DFT results

| formula | case | theory | remark | energy of the transition state relative to the gas-phase reactant [eV] |
|---|---|---|---|---|
| bond-breaking step BH3* → BH2* + hydrogen adatom on molybdenum (110) with a preadsorbed N(CH3)2 density of 2.7 nm⁻² | slab cell with a surface area of 1.12 nm² | r²SCAN+rVV10//rev-vdW-DF2 | the same calculation in rev-vdW-DF2 missed its lab check on clean surfaces' barriers; any barrier to entering the layer is left out | -2.98 |